{"formula": "Ti3ZnO", "sg": "Pm-3m, no. 221", "xc": "r²SCAN", "formation energy from the elements [eV atom⁻¹]": -1.24}
{"formula": "BaSn2P2", "sg": "R-3m, no. 166", "xc": "r2SCAN+rVV10", "formation energy from the elements [eV atom⁻¹]": -0.61}